Q: What does DFT-HSE06 give for an interstitial hydrogen atom adjacent to a zinc vacancy defect in wurtzite ZnO (charge +1, spin 1, about Cs symmetry, nucleus: O with 4 Zn at 1.95 to 1.98 Å, 3.04 Å from the atom with the most spin, mean of 2 alike)?
A: The ¹⁷O HFC principal value A_ii (lowest in magnitude) is 1.10 MHz, the ¹⁷O principal hyperfine coupling constant (middle by magnitude) is 1.15 MHz, the principal component of A(¹⁷O) with the largest absolute value is -7.88 MHz and the core contribution to the ¹⁷O Fermi contact term is 2.51 MHz.

Task: estimate the DFT-HSE06 result for an oxygen vacancy defect adjacent to substitutional aluminum on the silicon site in alpha-quartz SiO2 (P3221) (charge 0, spin 1/2, about C1 symmetry, nucleus: O with 1 Si at 1.59 Å and 1 Al at 1.67 Å, 3.9 Å from the atom with the most spin) (remark: this charge is never the stable one).
Answer: ¹⁷O HFC principal value A_ii (lowest in magnitude) -9.55 MHz, ¹⁷O principal hyperfine coupling constant (middle by magnitude) -9.60 MHz, principal component of A(¹⁷O) with the largest absolute value -19.6 MHz and core contribution to the ¹⁷O Fermi contact term 2.39 MHz

Task: estimate the DFT-HSE06 result for Zr on Al's site in α-Al2O3 (R-3c) (charge 0, spin 1/2, about C1 symmetry, nucleus: O with 3 Al at 1.82 to 1.94 Å and 1 Zr at 2.09 Å, 2.09 Å from the atom with the most spin).
Answer: ¹⁷O HFC principal value A_ii (lowest in magnitude) 5.17 MHz, ¹⁷O principal hyperfine coupling constant (middle by magnitude) 5.52 MHz, principal component of A(¹⁷O) with the largest absolute value -10.6 MHz and core contribution to the ¹⁷O Fermi contact term 2.69 MHz

Task: estimate the DFT-HSE06 result for an interstitial molybdenum atom in m-HfO2 (charge -3, spin 1/2, about C1 symmetry, nucleus: O with 3 Hf at 2.01 to 2.14 Å, 3.1 Å from the atom with the most spin) (remark: this charge is never the stable one).
Answer: ¹⁷O HFC principal value A_ii (lowest in magnitude) -13.5 MHz, ¹⁷O principal hyperfine coupling constant (middle by magnitude) -13.6 MHz, principal component of A(¹⁷O) with the largest absolute value -29.9 MHz and core contribution to the ¹⁷O Fermi contact term 4.21 MHz

Q: What does DFT-HSE06 give for substitutional manganese on the gallium site in beta-Ga2O3 (C2/m) (charge +1, spin 3/2, on the Ga site with 6 O at a mean 2.00 Å, about Cs symmetry, nucleus: O with 2 Ga at 1.87 Å and 1 Mn at 1.89 Å, 1.89 Å from the atom with the most spin)?
A: The ¹⁷O HFC principal value A_ii (lowest in magnitude) is 1.22 MHz, the ¹⁷O principal hyperfine coupling constant (middle by magnitude) is -4.18 MHz, the principal component of A(¹⁷O) with the largest absolute value is 6.84 MHz and the core contribution to the ¹⁷O Fermi contact term is 0.62 MHz.

Q: What does DFT-HSE06 give for substitutional aluminum on the titanium site in rutile TiO2 (charge +1, spin 1, about Cs symmetry, nucleus: O with 3 Ti at 1.95 to 1.96 Å, 2.73 Å from the atom with the most spin, mean of 4 alike)?
A: The ¹⁷O HFC principal value A_ii (lowest in magnitude) is 0.18 MHz, the ¹⁷O principal hyperfine coupling constant (middle by magnitude) is 0.24 MHz, the principal component of A(¹⁷O) with the largest absolute value is -5.32 MHz and the core contribution to the ¹⁷O Fermi contact term is 1.44 MHz.

Q: What does DFT-HSE06 give for an oxygen vacancy defect adjacent to a gallium vacancy defect in InGaZnO4 (P2/m) (Ga and Zn ordered in rows, charge 0, spin 1/2, on the O site with 2 Ga and 2 Zn at a mean 1.99 Å, about C1 symmetry, nucleus: O with 2 Ga at 1.88 to 2.17 Å and 2 Zn at 1.99 to 2.00 Å, 2.55 Å from the atom with the most spin)?
A: The ¹⁷O HFC principal value A_ii (lowest in magnitude) is -8.78 MHz, the ¹⁷O principal hyperfine coupling constant (middle by magnitude) is -8.92 MHz, the principal component of A(¹⁷O) with the largest absolute value is -49.2 MHz and the core contribution to the ¹⁷O Fermi contact term is 11.1 MHz.